First-principles data

Within DD-RSH-CAM with spin-orbit coupling, LiPtRhO₄ (P2₁/m, No. 11) is found to have a calculated band-gap energy of 3.39 eV.

La₄Sb₃N (I4̄2d, No. 122) was studied in r2SCAN+rVV10, where its calculated band-gap energy equals 0.33 eV.

Within GW (G₀W₀@r2SCAN), NaCa₂Nd₅Al₄O₁₆ (Pmm2, No. 25) (remark: 4f levels left out) is found to have a calculated band-gap energy of 4.94 eV.

Within DFT-HSE06, Bi2Sc2In2S9 (P21/m) is found to have a calculated band-gap energy of 2.60 eV.

HgZnSi₂As₄ (I4̄, No. 82) was studied in DFT-HSE06, where its calculated band-gap energy equals 1.43 eV.

MgGa₃SnP₅ (C222₁, No. 20) was studied in DFT-HSE06, where its calculated band-gap energy equals 2.03 eV.

KMnS₂ (Pnma, No. 62) was studied in DFT-r2SCAN, where its calculated band-gap energy equals 1.18 eV.

Within DFT-HSE06, In7AlP8 (F-43m) is found to have a calculated band-gap energy of 1.70 eV.

Within vdW-DF3-opt2, KBa(NH)(NH₂) (P2₁/m, No. 11) is found to have a calculated band-gap energy of 1.01 eV.

Within DFT-r2SCAN, WMn₃B₄ (Pm, No. 6) is found to have a calculated band-gap energy of 0.00 eV.

Within DFT-r2SCAN, Zr₃In₂N₂ (R3̄m, No. 166) is found to have a calculated band-gap energy of 0.00 eV.

Ag₁₅ZnSiP₁₅N₃₂ (P1, No. 1) was studied in r2SCANh, where its calculated band-gap energy equals 3.03 eV.